Computed values

At the r2SCAN level, an O dangling bond (backed by one Si) near the interface of SiO2 on Si(111) (4.2 angstroms inside the SiO$_{2}$ (amorphous) from interface 1) (remark: one site in one model; one charge is only metastable; the defect moves or rebonds away from this site; the same calculation in HSE06 missed its lab check) shows a transition level above valence band of Si (+1/-1) of 1.02 eV.

According to HSE06, an O vacancy near the interface of HfO$_{2}$/SiO$_{2}$ on the Si(110) substrate (2.9 Å from interface 2 (first SiO$_{2}$/HfO$_{2}$ interface), on the a-HfO$_{2}$ side, 4 Hf in the site's coordination shell) (remark: one site in one model; one charge is only metastable; the glass itself may hold the carrier; the defect moves or rebonds away from this site; a nearby site is lower; a lower state of another sort isn't counted; a lower structure may be missing; this method missed its lab check) has a transition level above valence band of Si (+2/0) of 2.03 eV, a transition level below conduction band of Si (+2/0) of -0.91 eV, a transition level above valence band of amorphous SiO2 (+2/0) of 5.75 eV, a transition level below conduction band of amorphous SiO2 (+2/0) of 1.72 eV, a transition level above valence band of amorphous HfO2 (+2/0) of 4.80 eV and a transition level below conduction band of amorphous HfO2 (+2/0) of 0.76 eV.